DFT results

formula, symmetry, system, functional, remark, result
HfZr4Ag, P4/mmm, -, r²SCAN, -, single-crystal elastic constant C33 131.5 GPa; single-crystal elastic constant C44 62.99 GPa; ν_VRH 0.322; v_L (polycrystal) 4.304 km s⁻¹; polycrystalline transverse sound velocity 2.207 km s⁻¹; θ_D from the mean sound velocity 262.5 K
CuGa2Te4, I-42m, started as Fmm2, LDA, -, single-crystal elastic constant C33 56.83 GPa; single-crystal elastic constant C44 23.92 GPa; ν_VRH 0.322; v_L (polycrystal) 3.273 km s⁻¹; polycrystalline transverse sound velocity 1.677 km s⁻¹; θ_D from the mean sound velocity 184.5 K
MgPtAu6, I4/mmm, -, r²SCAN, -, single-crystal elastic constant C33 167.1 GPa; single-crystal elastic constant C44 27.32 GPa; ν_VRH 0.423; v_L (polycrystal) 3.271 km s⁻¹; polycrystalline transverse sound velocity 1.197 km s⁻¹; θ_D from the mean sound velocity 157.1 K
Co3Zn4, R-3m, -, r²SCAN, "doubtful: the cells may differ in a second way, such as a distortion that only some of them made, so their differences needn't come from the stated change", single-crystal elastic constant C33 240.5 GPa; single-crystal elastic constant C44 43.41 GPa
SrPbF6, R-3, -, GGA-PBEsol, -, single-crystal elastic constant C33 118.8 GPa; single-crystal elastic constant C44 11.12 GPa; v_L (polycrystal) 3.379 km s⁻¹; polycrystalline transverse sound velocity 1.734 km s⁻¹; θ_D from the mean sound velocity 242.7 K
ZrS2, R-3m, -, r2SCAN+D3(BJ), -, single-crystal elastic constant C33 34.98 GPa; single-crystal elastic constant C44 4.39 GPa; ν_VRH 0.274
BaCuZnGe2, I-4m2, -, HSE, -, single-crystal elastic constant C33 106.4 GPa; single-crystal elastic constant C44 58.62 GPa; ν_VRH 0.206; v_L (polycrystal) 4.358 km s⁻¹; polycrystalline transverse sound velocity 2.650 km s⁻¹; θ_D from the mean sound velocity 316.1 K
Y5N, R-3m, -, r²SCAN, -, single-crystal elastic constant C33 117.4 GPa; single-crystal elastic constant C44 16.59 GPa; ν_VRH 0.285; v_L (polycrystal) 4.382 km s⁻¹; polycrystalline transverse sound velocity 2.402 km s⁻¹; θ_D from the mean sound velocity 266.0 K
HgCdTe2, P6_3mc, -, r²SCAN, -, single-crystal elastic constant C33 68.46 GPa; single-crystal elastic constant C44 11.68 GPa; ν_VRH 0.345; v_L (polycrystal) 2.969 km s⁻¹; polycrystalline transverse sound velocity 1.444 km s⁻¹; θ_D from the mean sound velocity 147.3 K
ScAuPd, P4/mmm, -, GGA-PBEsol, -, single-crystal elastic constant C33 229.4 GPa; single-crystal elastic constant C44 57.03 GPa; ν_VRH 0.383
TiSn2NbSe8, P3m1, fixed TiSn2NbS8 cell, rVV10, -, single-crystal elastic constant C33 106.9 GPa; single-crystal elastic constant C44 23.82 GPa; ν_VRH 0.311
MnWN2, P6_3/mmc, -, LDA, -, single-crystal elastic constant C33 656.4 GPa; single-crystal elastic constant C44 175.3 GPa; max. atomic spin moment m_s 1.979 Bohr magnetons; MAE per atom (> 0 for easy axis) -0.237 meV per atom; magneto-crystalline anisotropy energy (MAE) per volume (positive values favour an easy axis) -4.251 MJ/m³; orbital moment of the most magnetic element 0.030 Bohr magnetons
MgIn2Se4, P-42m, -, LDA, -, single-crystal elastic constant C33 47.47 GPa; single-crystal elastic constant C44 24.67 GPa; ν_VRH 0.303; v_L (polycrystal) 3.534 km s⁻¹; polycrystalline transverse sound velocity 1.877 km s⁻¹; θ_D from the mean sound velocity 208.4 K
SrCu2PbSb2, P-3m1, -, r²SCAN, -, single-crystal elastic constant C33 67.64 GPa; single-crystal elastic constant C44 29.23 GPa; ν_VRH 0.275; v_L (polycrystal) 3.639 km s⁻¹; polycrystalline transverse sound velocity 2.027 km s⁻¹; θ_D from the mean sound velocity 228.4 K
La3Ni2, I4/mmm, -, GGA-PBEsol, -, single-crystal elastic constant C33 47.99 GPa; single-crystal elastic constant C44 8.05 GPa; ν_VRH 0.380; v_L (polycrystal) 2.798 km s⁻¹; polycrystalline transverse sound velocity 1.230 km s⁻¹; θ_D from the mean sound velocity 142.9 K
SiGeS4, P-3m1, -, rVV10, -, single-crystal elastic constant C33 36.83 GPa; single-crystal elastic constant C44 9.66 GPa; ν_VRH 0.246